Simulation summary

With HSE06 hybrid DFT, we obtain for Sr$_2$CuSbI$_2$ (space group R3m, #160) a calculated E$_{gap}$ of 1.46 eV. With r2SCAN meta-GGA, we obtain for Pd$_3$InH (space group Pm-3m, #221) a calculated E$_{gap}$ of 0.00 eV. With DFT (PBEsol), we obtain for NaPF$_6$ (sodium hexafluorophosphate) (space group P6$_3$22, #182) a calculated E$_{gap}$ of 7.42 eV. Calculations on TlPaO$_3$ (space group Pm-3m, #221) with DD-r2SCANH with spin-orbit coupling yield a calculated E$_{gap}$ of 4.29 eV. Calculations on Mg2AsI (space group P-3m1) with HSE06 hybrid DFT yield a calculated E$_{gap}$ of 2.74 eV. With DD-r2SCANH with spin-orbit coupling, we obtain for Ag$_2$CdO(CO$_3$) (space group Pmn2$_1$, #31) a calculated E$_{gap}$ of 1.74 eV. Calculations on CsSbF4 (space group Pmmn) with HSE06 hybrid DFT yield a calculated E$_{gap}$ of 5.47 eV. With DD-r2SCANH with spin-orbit coupling, we obtain for CsGaI$_4$ (cesium tetraiodogallate) (space group I-4, #82) a calculated E$_{gap}$ of 4.39 eV. With HSE06 hybrid DFT, we obtain for UTiNb$_2$O$_{10}$ (space group Fddd, #70) a calculated E$_{gap}$ of 4.12 eV. With an optimally tuned hybrid with spin-orbit coupling, we obtain for Ag$_2$ZrBr$_6$ (space group P-31m, #162) a calculated E$_{gap}$ of 3.75 eV. Calculations on Na$_2$HgI$_4$ (space group P-4m2, #115) with HSE06 hybrid DFT yield a calculated E$_{gap}$ of 2.16 eV. Calculations on Na2PtS2 (space group Immm) with HSE06 hybrid DFT yield a calculated E$_{gap}$ of 1.78 eV. Calculations on BaGa$_2$AsH$_2$ (space group Cm, #8) with G0W0 with spin-orbit coupling yield a calculated E$_{gap}$ of 1.24 eV. With HSE06 hybrid DFT, we obtain for Tl$_2$PbSiTe$_4$ (space group I-42m, #121) a calculated E$_{gap}$ of 1.05 eV. Calculations on Th$_2$COF$_2$ (space group R3m, #160) with HSE06 hybrid DFT yield a calculated E$_{gap}$ of 2.89 eV. With DD-r2SCANH with spin-orbit coupling, we obtain for Ca$_6$SiN$_2$Se (space group Cmmm, #65) a calculated E$_{gap}$ of 1.14 eV. Calculations on BaO (barium oxide) (space group P6$_3$/mmc, #194) with HSE06 hybrid DFT yield a calculated E$_{gap}$ of 3.49 eV. In the lab, BaO (Fm-3m) shows a band gap of 4.2 eV (single crystal). Calculations on Li$_2$Ca$_3$PdPb$_3$ (space group P-6m2, #187) with r2SCAN meta-GGA yield a calculated E$_{gap}$ of 0.00 eV. With r2SCAN+rVV10, we obtain for Ba2Al2I (space group P63/mmc) a calculated E$_{gap}$ of 0.00 eV. Calculations on RbCaIrH$_6$ (space group F-43m, #216) with DFT (PBEsol) yield a calculated E$_{gap}$ of 2.99 eV. With r2SCAN meta-GGA, we obtain for CaSc$_5$Al$_4$ (space group P4/mmm, #123) a calculated E$_{gap}$ of 0.00 eV. With HSE06 hybrid DFT, we obtain for CsRa$_2$LuS$_4$ (space group Cmmm, #65) a calculated E$_{gap}$ of 3.01 eV. Calculations on NaTlSb$_2$S$_4$ (space group C2, #5) with r2SCAN+rVV10 yield a calculated E$_{gap}$ of 0.71 eV. Calculations on ZrSnO$_4$ (space group Pnc2, #30) with HSE06 hybrid DFT yield a calculated E$_{gap}$ of 4.85 eV.